Calculated properties

DD-r2SCANH with spin-orbit coupling predicts that GaBe2CuS4 in #82 has a minimum direct energy gap less the fundamental gap with the dielectric-dependent hybrid DD-r²SCANH of 0.00 eV.
r2SCAN+rVV10 gives C2/m Ga2O3 (100) with a Fm-3m GeTe (100) overlayer a work of interfacial separation of 0.469 J/m², a shortest nearest-neighbour distance across the interface of 3.11 angstrom and a dipole potential step across the interface of -0.616 eV.
r2SCAN+rVV10 gives I4mm Pb2ZrTiO6 (110) [perovskite (100)] with a F-43m TiCoSb (100) overlayer a work of interfacial separation of 1.95 J/m², a shortest nearest-neighbour distance across the interface of 1.90 angstrom and a dipole potential step across the interface of 0.974 eV.
r2SCAN+rVV10 predicts that I41/amd TiO2 (112) with a Cmc21 ZrGeTe4 (010) overlayer has a work of interfacial separation of 0.203 J/m², a shortest nearest-neighbour distance across the interface of 3.00 angstrom and a dipole potential step across the interface of -0.812 eV.
r2SCAN+rVV10 gives P-6m2 MoP(10-10) on I-4 BPO4(100), fit 2 (remark: this method failed a lab check: work of separation) a work of interfacial separation of 0.185 J/m².
r2SCAN+rVV10 gives Cmcm HfGe2 (010) with a Pmmn Cu3Al (001) overlayer a work of interfacial separation of 2.74 J/m², a shortest nearest-neighbour distance across the interface of 2.48 angstrom and a work function difference (Cu3Al minus HfGe2) of 0.952 eV.
r2SCAN+rVV10 gives Fm-3m TiN (100) with an I4/mmm VNi3 (001) overlayer a work of interfacial separation of 2.77 J/m², a shortest nearest-neighbour distance across the interface of 2.00 angstrom and a work function difference (VNi3 minus TiN) of 1.74 eV.
DFT-r2SCAN gives a-ZrO2 covered by Pd3Ta (remark: a learned potential made the glass; this method failed a lab check: effective work function on HfO₂) an eWF of 4.37 eV.
DFT-r2SCAN predicts that amorphous SiO2/HfO2 with an oxide layer of 50% Ag and 50% W (remark: a learned potential made the glass) has a threshold voltage shift ΔVth of -0.657 V, an added thickness of 3.15 angstrom and a formation energy E_f per cation (crystalline oxide reference) of -0.077 eV.
r2SCAN+rVV10 gives Pnma MoO3 (100) with a Pnma Ni2Si (001) overlayer a shortest nearest-neighbour distance across the interface of 1.63 angstrom and a dipole potential step across the interface of -1.53 eV.
r2SCAN+rVV10 with HSE06 band edges predicts that an Im-3m Nb (110)/I4/mmm La2O2Te (103) Schottky contact (remark: this method failed a lab check: a barrier's change between two metals on one substrate) has an electron barrier height of 0.820 eV and a hole barrier height of 1.80 eV.
r2SCAN+rVV10 gives an Ag (111)/Mg2SiO4 (100) stack (remark: this method failed a lab check: a work of adhesion's change between two substrates) a work of separation (WoS) of 0.740 J/m², a min(W_sep, 2γ_metal) of 0.737 J/m² and an equilibrium contact angle of 114 degrees.
r2SCAN+rVV10 with HSE06 band edges predicts that a film of P21/m HfSe3 (001) on R-3m Bi2Te2Se (0001) has a VBO (HfSe3 − Bi2Te2Se) of -0.311 eV and a CBO (HfSe3 − Bi2Te2Se) of 0.219 eV.
r2SCAN+rVV10 with HSE06 band edges gives a film of P212121 BaSiO3 (001) on P63/mmc WSe2 (0001) a VBO (BaSiO3 − WSe2) of -1.42 eV and a CBO (BaSiO3 − WSe2) of 3.63 eV.
HSE06 with spin–orbit coupling predicts that Zn0.125Cd0.875Se/Zn0.125Cd0.25Mg0.625S0.125Se0.875 on Zn0.25Cd0.75Se(001) has a CBO (Zn0.125Cd0.25Mg0.625S0.125Se0.875 − Zn0.125Cd0.875Se) of 0.763 eV, a VBO (Zn0.125Cd0.875Se − Zn0.125Cd0.25Mg0.625S0.125Se0.875) of 0.494 eV, a calculated energy gap of Zn0.125Cd0.875Se of 1.44 eV and a calculated energy gap of Zn0.125Cd0.25Mg0.625S0.125Se0.875 of 2.69 eV.
r2SCAN+rVV10 gives Fm-3m Al(111) on R-3m Ba3P2O8(0001) a shortest nearest-neighbour distance across the interface of 3.38 angstrom and a dipole potential step across the interface of 1.09 eV.
r2SCAN+rVV10 gives Pbca ZnSb(001) on Fm-3m Ar(111) a work of interfacial separation of 0.110 J/m², a shortest nearest-neighbour distance across the interface of 3.95 angstrom and a dipole potential step across the interface of 0.162 eV.
r2SCAN+rVV10 gives I4/mmm Ba2ZrO4 (001) with a Fm-3m VN (100) overlayer a shortest nearest-neighbour distance across the interface of 2.21 angstrom and a dipole potential step across the interface of 2.64 eV.
r2SCAN+rVV10 with HSE06 band edges predicts that a film of Immm Li2PdO2 (001) on I4122 CdAs2 (110) has a VBO (Li2PdO2 − CdAs2) of -1.03 eV and a CBO (Li2PdO2 − CdAs2) of 1.31 eV.
r2SCAN+rVV10 predicts that C2/m TiO (20-1) with a Fm-3m Al (100) overlayer has a work of interfacial separation of 1.85 J/m², a shortest nearest-neighbour distance across the interface of 2.43 angstrom and a work function difference (Al minus TiO) of 1.53 eV.
r2SCAN+rVV10 gives P4/mbm Nb3Si2 (100) with a Pm-3m FeRh (100) overlayer a work of interfacial separation of 4.44 J/m², a shortest nearest-neighbour distance across the interface of 2.32 angstrom and a work function difference (FeRh minus Nb3Si2) of 0.412 eV.
DFT-r2SCAN predicts that PrCuAl3 in I4mm has a bulk modulus of 89 GPa.
r2SCAN+rVV10 with HSE06 band edges gives a film of Cmc21 Sr2Nb2O7 (010) on F-43m GaAs (110) a VBO (Sr2Nb2O7 − GaAs) of -3.87 eV and a CBO (Sr2Nb2O7 − GaAs) of -1.12 eV.
r2SCAN+rVV10 with HSE06 band edges gives P4/nmm TaMoN(001) on Fddd Sc2Se3(001) (remark: this method failed a lab check: a barrier's change between two metals on one substrate) an electron barrier height of 0.171 eV and a hole barrier height of 1.08 eV.